Simulation summary

Formula	Space group	Theory	Result
double half-Heusler Ti2Ni2InSb	-	r2SCAN	shear modulus 73.0 GPa; elastic modulus (E) 185 GPa; Poisson's ratio σ 0.27; density 7.26 g/cm3; B 134 GPa; universal anisotropy 0.02
NiAuAl4	P4/mmm	r2SCAN	average Bader charge of Ni -3.76 e; average Bader charge of Au -3.18 e; average Bader charge of Al 1.74 e